1. a-SiO2 (4.1 OH/nm²), etch step (*O)3SiF + Cl2(g) → (*O)2SiClF + *OCl (Cl2 breaking the Si-O back bond), site: Si, initial bonds: F 1.58 Å, O 1.60 Å, O 1.61 Å, O 1.63 Å, bond broken: 1.63 Å, cell area: 1.45 nm²: transition-state theory on HSE06-D3(BJ)//r2SCAN+rVV10 with a ωB97M-V cluster correction (remark: r2SCAN+rVV10 missed its lab check on barriers; a lower path may exist; one patch of a glass that a learned potential made; one site of one small amorphous model; the reference surface relaxed to a lower form; the surface is metastable, as it has a lower form) log10 of the rate of crossing the barrier in s⁻¹ (from the gas at 1 Torr, per free site, 25 °C) -55.3, log10 of the rate of crossing the barrier in s⁻¹ (from the gas at 1 Torr, per free site, 250 °C) -30.5, log10 of the rate of crossing the barrier in s⁻¹ (from the gas at 1 Torr, per free site, 600 °C) -17.1, log10 of the rate constant of crossing the barrier in s⁻¹ (from the adsorbed state, 25 °C) -52.4, log10 of the rate constant of crossing the barrier in s⁻¹ (from the adsorbed state, 250 °C) -24.7, log10 of the rate constant of crossing the barrier in s⁻¹ (from the adsorbed state, 600 °C) -9.9
2. Si(111), with one H on each top Si atom, etch step (*Si)2Si(OH)2 + HF(g) → (*Si)SiF(OH)2 + *SiH (HF breaking the Si-Si back bond; once the site has reacted with 1 H2O), 1.15 nm² cell: transition-state theory on rev-vdW-DF2//r2SCAN+rVV10 (remark: r2SCAN+rVV10 missed its lab check on barriers) log10 of the rate of crossing the barrier in s⁻¹ (from the gas at 1 Torr, per free site, 25 °C) -13.7, log10 of the rate of crossing the barrier in s⁻¹ (from the gas at 1 Torr, per free site, 250 °C) -6.8, log10 of the rate of crossing the barrier in s⁻¹ (from the gas at 1 Torr, per free site, 600 °C) -3.1, log10 of the rate constant of crossing the barrier in s⁻¹ (from the adsorbed state, 25 °C) -11.3, log10 of the rate constant of crossing the barrier in s⁻¹ (from the adsorbed state, 250 °C) -1.1, log10 of the rate constant of crossing the barrier in s⁻¹ (from the adsorbed state, 600 °C) 4.4